Calculated properties

Sr2TeSeV4O16 [C2/m]
functional: DFT-r2SCAN
remark: doubtful
direction-averaged hole mass mh (harmonic mean): 2.513 mₑ

Ti2NbCo6Ni3 [R3m], (11-20) plane strained biaxially by +1%, remaining dimensions unchanged
functional: DFT-HSE06
remark: doubtful: the average over energy may be far from the value at the Fermi level itself, and can even change the other way
DOS near EF (about ±0.4 eV): 0.486 states/eV per atom

PtCu [C2]
functional: DFT-PBEsol
mass density: 16.05 g/cm^3
average nearest-neighbor distance ⟨dNN⟩: 2.621 Å
a-axis lattice constant: 9.273 Å
b lattice parameter: 5.354 Å
length of lattice vector c: 4.575 Å
lattice angle β of the conventional cell: 109.6 degrees
experiment: PtCu (rhombohedral mineral, R-3m): density 15.63 g/cm³ (calculated from X-ray cell)

NbSi [F-43m]
functional: optB88-vdW
DOS near EF (about ±0.4 eV): 1.040 states/eV per atom

TiVO3 [Pm-3m]
functional: DFT-PBEsol
remark: not the ground state
magnetic moment per atom: 0.6 Bohr magnetons per atom

Mg2Cu5O7 [Imm2]
functional: PET-OMat-S (machine-learned potential)
remark: doubtful: it relaxed to a cell whose proportions differ from the given one's by over 8%; without LO-TO splitting
highest Γ-point phonon frequency: 547 cm^-1

Cu3AgZn2Si2S8 [C2]
functional: M08-SO
calculated smallest direct gap: 4.787 eV

FeAu4PdSb [P4/mmm]
functional: PBEsol+DMFT
remark: not the ground state
maximum dynamically screened moment of a d shell in the paramagnetic state: 2.862 Bohr magnetons
highest instantaneous on-site magnetic moment of the d electrons: 2.931 Bohr magnetons